DFT results

## aminated m-HfO₂(001) slab carrying bridge-bonded NH₂ (3.8 nm⁻²) and bridge-bonded OH (3.8 nm⁻²), reaction Mo(CO)6 → Mo(CO)5* + CO, surface cell area 1.06 nm², p = 10 Pa
transition-state theory on rev-vdW-DF2//r²SCAN+rVV10 results
remark: this method missed its lab check on sticking probabilities; the slab has a lower form
log₁₀ of the net reaction rate per surface site (s⁻¹) at 150 °C, side reactions ignored: -11.8
log₁₀ of the net reaction rate per surface site (s⁻¹) at 250 °C, side reactions ignored: -9.6
log₁₀ of the net reaction rate per surface site (s⁻¹) at 350 °C, side reactions ignored: -8.0
log₁₀ of the net reaction rate per surface site (s⁻¹) at 450 °C, side reactions ignored: -6.9

## bare Ru(0001), reaction HfCp(NMe2)3 → C11H22HfN3* + H* (by C-H scission; HfCp(NMe2)3 = (cyclopentadienyl)tris(dimethylamido)hafnium) at a full inhibitor layer of octylphosphonic acid (bound by OctPO3H2 → PC8H18O3* + ½ H2; 5.7 per nm²), 1.57 nm² cell, gas at 10 Pa
transition-state theory on rev-vdW-DF2//r²SCAN+rVV10 results
remark: not checked against measurements; a structure isn't fully relaxed; a surface atom is drawn up, over an unknown barrier; from a constrained structure, not a true saddle; the final products' energy is unknown; with estimated vibrations
log₁₀ of the net reaction rate per surface site (s⁻¹) at 150 °C, side reactions ignored: -108.2
log₁₀ of the net reaction rate per surface site (s⁻¹) at 250 °C, side reactions ignored: -88.9
log₁₀ of the net reaction rate per surface site (s⁻¹) at 350 °C, side reactions ignored: -75.7

## bare TiN(100), reaction MoCl5 → MoCl4* + Cl* at a full inhibitor layer of phenol (bound by phenol → C6H5O* + ½ H2; 5.6 per nm²), less one molecule per cell,, 1.78 nm² cell, gas at 10 Pa
transition-state theory on optB88-vdW//r²SCAN+rVV10 results
remark: not checked against measurements; each molecule is taken to wait as the bound ion; from a constrained structure, not a true saddle; its electronic state is in doubt; the adsorbed precursor is ionized, so this holds only at about one per cell; the top may be a constrained point on the way into the layer; with estimated vibrations
log₁₀ of the net reaction rate per surface site (s⁻¹) at 250 °C, side reactions ignored: -9.3
log₁₀ of the net reaction rate per surface site (s⁻¹) at 400 °C, side reactions ignored: -4.9
log₁₀ of the net reaction rate per surface site (s⁻¹) at 550 °C, side reactions ignored: -3.9

## methylated amorphous SiO2 (a model of SiOCH), with 2.8 Si-CH3 and 1.4 OH per nm², carrying the product of O-H* + Ru(dmpd)2 → O-Ru(dmpd)* + Hdmpd, reaction Ru(dmpd)* + H2 → RuH(dmpd)* + H* (with that H on an atom that held the fragment), 1.45 nm² cell, gas at 10 Pa
transition-state theory on optB88-vdW//r²SCAN+rVV10 results
remark: not checked against measurements; one patch of a glass that a learned potential made; the precursor's own reaction is doubtful; the product can fall back, so it assumes a further step that takes 1 s; the slab may have a lower form
log₁₀ of the net reaction rate per surface site (s⁻¹) at 150 °C, side reactions ignored: -18.3
log₁₀ of the net reaction rate per surface site (s⁻¹) at 250 °C, side reactions ignored: -16.8
log₁₀ of the net reaction rate per surface site (s⁻¹) at 350 °C, side reactions ignored: -15.8
log₁₀ of the net reaction rate per surface site (s⁻¹) at 450 °C, side reactions ignored: -15.0

## clean W(110), reaction Hf(MeCp)2Me2 → Hf(MeCp)Me2* + MeCp* (Hf(MeCp)2Me2 = dimethylbis(methylcyclopentadienyl)hafnium) at a full inhibitor layer of acetylacetone (enol) (bound by Hacac → C5H7O2* + ½ H2; 2.7 per nm²), surface cell area 1.48 nm², p = 10 Pa
transition-state theory on r²SCAN+rVV10 results
remark: not checked against measurements; from a constrained structure, not a true saddle; the final products' energy is unknown; the inhibitors move aside, over an unknown barrier; with estimated vibrations
log₁₀ of the net reaction rate per surface site (s⁻¹) at 150 °C, side reactions ignored: -80.9
log₁₀ of the net reaction rate per surface site (s⁻¹) at 250 °C, side reactions ignored: -66.1
log₁₀ of the net reaction rate per surface site (s⁻¹) at 350 °C, side reactions ignored: -55.9